Computed values

Within MACE-MPA-0 (machine-learned potential), Cs₂InCrI₅Cl [I4mm] (remark: not the ground state; doubtful: the cell and its end members may not have kept one structure) is found to have an E_mix (ref. Cs₂InCrCl₆ and Cs₂InCrI₆, both Fm-3m) of 3.216 meV atom⁻¹.
Within r2SCAN, Cs₂InCrI₂Cl₄ [I4/mmm] (remark: doubtful: the cell and its end members may not have kept one structure) is found to have an E_mix (ref. Cs₂InCrCl₆ and Cs₂InCrI₆, both Fm-3m) of 27.46 meV atom⁻¹.